r2SCAN gives Cu<sub>4</sub>AgAu [No. 216] (remark: metallic, and in good metals electrons carry most of the heat) a Pugh ratio (K/G) of 3.20, a longitudinal speed of sound of 4.21 km/s, a v<sub>t</sub> of 1.98 km/s, a Debye sound velocity v<sub>D</sub> of 2.23 km/s, a Θ<sub>D</sub> of 278 K and a minimum lattice thermal conductivity of 0.80 W m⁻¹ K⁻¹.

r2SCAN+U+rVV10 predicts that Tl<sub>2</sub>CuVCl<sub>6</sub> [No. 164] has a main component V<sub>zz</sub> of the EFG tensor at Tl of 1.74 ×10²¹ V/m², a Tl quadrupolar asymmetry parameter η<sub>Q</sub> of 0.00, a main component V<sub>zz</sub> of the EFG tensor at Cu of 6.44 ×10²¹ V/m², a Cu quadrupolar asymmetry parameter η<sub>Q</sub> of 0.00, an unsigned quadrupole coupling constant (QCC) of Cu of 34.3 MHz and a highest NQR transition frequency for Cu of 17.1 MHz.